Computed values

tetragonal LaVO<sub>4</sub> in I4<sub>1</sub>/amd, No. 141, +2% uniaxial strain along [001] by GGA-PBEsol -> average strain perpendicular to the loading direction -0.646 %
V<sub>2</sub>MoCr in Fm-3m, No. 225 by GGA-PBEsol -> elastic stiffness coefficient c<sub>44</sub> 44.37 GPa, ν (Hill average) 0.370, polycrystalline longitudinal elastic wave velocity v<sub>l</sub> 6.419 km s⁻¹, speed of sound (shear waves, polycrystal) 2.915 km s⁻¹, θ<sub>D</sub> from elastic constants 416.1 K